First-principles data

formula & symmetry & system & method & result \\
\hline
Bi3SbTe6 & - & sheet, +1.5% biaxial strain in its plane & PBEsol & mean distance to the nearest neighbour 3.050 Å; height between the outermost atoms 7.363 Å; shortest distance from Bi to its first shell of neighbours 3.035 Å; longest distance from Bi to its first shell of neighbours 3.248 Å \\
intermetallic NiAl & P4/nmm & lattice fixed to that of NiCu & PBEsol & mean distance to the nearest neighbour 2.384 Å; mean distance from the Al site to its 12 nearest neighbours 2.540 Å \\
intermetallic Al$_2$W$_3$ & C2/m & lattice fixed to that of Ti$_2$W$_3$ & PBEsol & mean distance to the nearest neighbour 2.696 Å; mean distance from the Al site to its 14 nearest neighbours 2.909 Å \\
AgTlI$_2$ (silver thallium iodide) & I4/mcm & (001) plane strained biaxially by +1%, remaining dimensions unchanged & PBEsol & mean distance to the nearest neighbour 3.020 Å; shortest distance from I to its first shell of neighbours 2.832 Å; longest distance from I to its first shell of neighbours 2.832 Å \\
Sn$_5$Si$_7$ (tin silicide) & Cm & lattice fixed to that of Ge$_5$Si$_7$ & PBEsol & mean distance to the nearest neighbour 2.340 Å; mean distance from the Sn site to its 4 nearest neighbours 2.501 Å \\
Rb$_2$K$_3$Cl$_5$ (rubidium potassium chloride) & C2/m & (001) plane strained biaxially by +2%, remaining dimensions unchanged & PBEsol & mean distance to the nearest neighbour 3.262 Å; shortest distance from Rb to its first shell of neighbours 3.279 Å; longest distance from Rb to its first shell of neighbours 3.404 Å \\
Bi$_4$Sb$_2$Te$_9$ & - & nanosheet, ε$_{biax}$ = -1% in plane & PBEsol & mean distance to the nearest neighbour 3.030 Å; height between the outermost atoms 7.585 Å; shortest distance from Te to its first shell of neighbours 2.955 Å; longest distance from Te to its first shell of neighbours 3.228 Å \\
Li2PbMgP2O8 & P-3 & on the lattice of Li2BaMgP2O8 & PBE & mean distance to the nearest neighbour 1.755 Å; mean distance from the Pb site to its 12 nearest neighbours 2.882 Å \\
Cd2FeO6 & - & sheet & PBEsol & mean distance to the nearest neighbour 1.925 Å; height between the outermost atoms 1.988 Å; lattice constant a 5.472 Å \\
HfZrGe$_2$O$_8$ & P422 & lattice fixed to that of HfZrTi$_2$O$_8$ & PBEsol & mean distance to the nearest neighbour 1.875 Å; mean distance from the Ge site to its 4 nearest neighbours 1.810 Å \\
CsW2C6 & Fd-3m & on the lattice of CsW2O6 & PBE & mean distance to the nearest neighbour 2.121 Å; mean distance from the C site to its 2 nearest neighbours 1.989 Å \\
CdSiAs$_2$ & R3m & (0001) plane strained biaxially by +2.4%, remaining dimensions unchanged & PBEsol & mean distance to the nearest neighbour 2.440 Å; shortest distance from As to its first shell of neighbours 2.308 Å; longest distance from As to its first shell of neighbours 2.694 Å \\